First-principles data

Compound, System, Functional, Remark, Reacting Hf-Cl distance at the transition state [Å], Reacting Cl-Cu distance at the transition state [Å]
bare Cu(111), "reaction HfCl4 → HfCl3* + Cl* at a full inhibitor layer of p-toluidine (bound by toluidine → C7H8N* + ½ H2; 4.0 per nm²), 1.48 nm² cell", r2SCAN+rVV10, "the inhibitors move aside, over an unknown barrier", 3.39, 2.38